compound; symmetry; system; measured; functional; remark; result
Ti₄Si₃Ge; No. 69; -; -; LAK; -; density of states within about 0.4 eV of the Fermi level 0.553 states/eV per atom
GeSi₄C; No. 156; -; -; PBE; -; "density of states within about 0.2 eV of the Fermi level 0.058 states/eV per atom; shear modulus (Hill average) 68.12 GPa; Young's modulus (Hill average) 165.6 GPa; elastic constant C11 182.9 GPa; elastic constant C12 49.51 GPa; elastic constant C13 44.05 GPa"
CdAu (112̄0) surface; No. 187; film 9.1 angstroms in thickness; -; PBE+D3; -; work function 4.2 eV
zinc-blende GaAs; F-43m; (110) surface, 12.1 Å film; bulk GaAs (sphalerite, F-43m): band gap 1.43 eV (at Γ); PBEsol; -; computed smallest direct gap 0.997 eV
γ-TeO₂ (010) surface; -; film 10.2 angstroms in thickness; -; PBE; -; surface energy 0.3 J/m²
InP; No. 129; nanosheet, 4L; -; PBE+D3; doubtful; density of states at the Fermi level 0.234 states/eV per atom
Ti₈C₅; No. 166; neutral Ti self-interstitial, 26-atom supercell; -; PBE; -; density of states within about 0.4 eV of the Fermi level 0.523 states/eV per atom
Pb₂SSe (112̄0) surface; No. 166; film 8.6 angstroms in thickness; -; r2SCAN; -; electron affinity 3.3 eV